First-principles data

1. LaMg₂Ag₂Sn₂ in R3̄m, No. 166: DFT-r2SCAN real part of the relative permittivity at 633 nm 7.0, ε″(633 nm) 20
2. Zr₄GeTe₄ in C2/m, No. 12: r²SCAN+rVV10 occupation n_4d per Zr atom 3.1, occupied Zr 4d band centre relative to E_F -2.76 eV, occupation n_4s per Ge atom 1.3, occupied Ge 4s band centre relative to E_F -9.29 eV, occupation n_4p per Ge atom 3.1, occupied Ge 4p band centre relative to E_F -3.05 eV
3. NaCuPdF₆ in P4₂nm, No. 102: r²SCAN+U unsigned quadrupole coupling constant (QCC) of Cu 142 MHz, highest ν_NQR(Cu) 71.0 MHz
4. Ag₉Zn₂Sn in P4/mmm, No. 123: DFT-r2SCAN volume-normalized absorption cross section of a small nanosphere in water (400–700 nm) 25 μm²/μm³, volume-normalized absorption cross section of a small nanosphere in water (700–1350 nm) 1.6 μm²/μm³
5. Sr₆Ge₅N₂ in Pmmn, No. 59: DFT-r2SCAN NN Ge–N separation 1.89 angstrom, NN Sr–N separation 2.44 angstrom, nearest-neighbour spacing d(Ge–Ge) 2.55 angstrom, NN Sr–Ge separation 3.09 angstrom
6. LiCu₂BP₂O₈(OH)₂ in P2₁2₁2₁, No. 19: r²SCAN+U principal EFG component V_zz at the Li site 0.074 ×10²¹ V/m², lithium electric field gradient (EFG) asymmetry parameter 0.18, unsigned quadrupole coupling constant (QCC) of Li 0.071 MHz, highest ν_NQR(Li) 0.036 MHz, principal EFG component V_zz at the B site -0.21 ×10²¹ V/m², boron electric field gradient (EFG) asymmetry parameter 0.50
7. Ti5MnRu4 in P4/mmm: DFT-r2SCAN volumetric mass density 8.14 g/cm³
8. AuGaTe2 in Pna21: r²SCAN+rVV10 NN Ga–Te separation 2.62 angstrom, NN Au–Te separation 2.68 angstrom